Computed values

| crystal | space group | case | theory | result |
|---|---|---|---|---|
| YScPt2Bi2 | P-4m2 | - | PET-OMat-S (machine-learned potential) | Γ-point frequency of the computational cell's topmost phonon branch 205.8 cm⁻¹; mixing energy relative to YPtBi and ScPtBi in the F4̄3m structure 7.961 meV/atom |
| NbMoSe₂Te₂ | P6̄m2, #187 | - | PBE+D3(BJ) | unit-cell edge length a 3.484 angstrom; unit-cell parameter c 12.69 angstrom |
| Nb₂RuPt | P4/mmm, #123 | (110) surface plane, 8.1 Å film | DFT-LDA | computed energy band gap 0.00 eV |
| Cd₃ZnTe₂S₂ | Cmm2, #35 | - | DFT-LDA | bulk modulus 64 GPa |